formula & system & functional & remark & log10 of the rate in s⁻¹ at which a free site reacts over the barrier with the gas at 1 Torr, 25 °C & log10 of the rate in s⁻¹ at which a free site reacts over the barrier with the gas at 1 Torr, 250 °C & log10 of the rate in s⁻¹ at which a free site reacts over the barrier with the gas at 1 Torr, 600 °C & base-10 logarithm of the forward rate constant in s⁻¹ at 25 °C, with the adsorbed state as the initial state \\
\hline
silicon (100)-(2×1) with a single hydrogen on each dimer atom & etch step (*Si)2SiCl2 + HCl(g) → (*Si)SiCl3 + *SiH (HCl breaking the Si-Si back bond; once the site has reacted with 1 HCl), 1.18 nm² cell & transition-state theory on ωB97M-V//r2SCAN+rVV10 & r2SCAN+rVV10 missed its lab check on barriers; a higher saddle may lie on the way; a lower path may exist; other bonds change too & -27.6 & -14.4 & -7.3 & -20.9 \\